Computed values

[HSE06 with independent particles] CuCdVO4 [Cmcm], wavelength: 450: independent-particle optical dielectric constant from the HSE06 band structure = 4.87
[HSE06 with independent particles] HfS3 [P21/m], wavelength: 589: independent-particle optical dielectric constant from the HSE06 band structure = 6.79